DFT results

| Formula | Case | Theory | d_min(N_ads-Cu_surf) [Å] |
|---|---|---|---|
| MeNHNH2 adsorbed on bare Cu(111) | coverage 1.14 per nm², intact | vdW-DF2 | 2.31 |